Q: What does DFT (r2SCAN) give for Ti5Ge3 on GaAs(001)?
A: The areal energy density of the interface is 0.367 J/m2.

Task: estimate the DFT (r2SCAN) result for a Tm contact to AlGaSb₂ (110).
Answer: areal energy density of the interface -1.98 J/m2

Q: What does DFT (r2SCAN) give for VSi2 on InGaP2(001)?
A: The areal energy density of the interface is 1.48 J/m2.

Q: What does DFT (r2SCAN) give for NbSi2 on In2AsP(110)?
A: The areal energy density of the interface is 1.43 J/m2.

Q: What does DFT (r2SCAN) give for a NbC contact to BP (110)?
A: The areal energy density of the interface is 1.07 J/m2.

Task: estimate the DFT (r2SCAN) result for a Mo₃Si contact to ZnTe (110).
Answer: areal energy density of the interface 1.90 J/m2

Task: estimate the DFT (r2SCAN) result for a Pt₂Ge contact to Ge (001).
Answer: areal energy density of the interface -0.139 J/m2

Q: What does DFT (r2SCAN) give for a HfB₂ contact to CdSe (101̄0)?
A: The areal energy density of the interface is 0.940 J/m2.

Task: estimate the DFT (r2SCAN) result for a Ti contact to BeTe (110).
Answer: areal energy density of the interface 0.121 J/m2

Task: estimate the DFT (r2SCAN) result for a Ru₂Si contact to ZnS (110).
Answer: areal energy density of the interface 1.49 J/m2

Task: estimate the DFT (r2SCAN) result for a Ta contact to CdS (0001).
Answer: areal energy density of the interface -0.320 J/m2

Task: estimate the DFT (r2SCAN) result for a CoAl contact to Si (001).
Answer: areal energy density of the interface 0.982 J/m2

Q: What does DFT (r2SCAN) give for a Be contact to InP (001)?
A: The areal energy density of the interface is 1.44 J/m2.

Task: estimate the DFT (r2SCAN) result for a GdSi contact to Si (110), with interfacial Se.
Answer: areal energy density of the interface 0.491 J/m2

Q: What does DFT (r2SCAN) give for IrSi on Si(111)?
A: The areal energy density of the interface is 0.864 J/m2.

Task: estimate the DFT (r2SCAN) result for a Li contact to BeTe (001).
Answer: areal energy density of the interface -2.70 J/m2